{"compound": "amorphous-phase Ga₂O₃", "system": "O atom (bonded to 3 Ga; 2.62 Å from the defect) at an O vacancy (charge 0; the missing O was bonded to 3 Ga; nearest metals Ga at 1.4 Å, Ga at 1.5 Å, Ga at 2.3 Å, Ga at 3.3 Å and Ga at 3.3 Å)", "method": "r2SCAN meta-GGA", "remark": "such values missed their lab check; a learned potential made the glass", "electric quadrupole coupling constant C_Q of the O-17 nucleus [MHz]": 5.40, "electric-field-gradient (EFG) asymmetry η": 0.38}
{"compound": "amorphous Ga-Zn oxide (Ga:Zn = 2:1)", "system": "O atom (bonded to 3 Ga; 2.70 Å from the defect) at an O vacancy holding two H (charge +2; as one H on metal and a hydroxyl; the missing O was bonded to 2 Ga and 1 Zn; nearest metals Zn at 1.7 Å, Ga at 1.8 Å, Ga at 3.1 Å, Ga at 3.3 Å and Ga at 3.3 Å)", "method": "r2SCAN meta-GGA", "remark": "such values missed their lab check; a learned potential made the glass; includes a lasting rearrangement of the glass", "electric quadrupole coupling constant C_Q of the O-17 nucleus [MHz]": 6.31, "electric-field-gradient (EFG) asymmetry η": 0.34}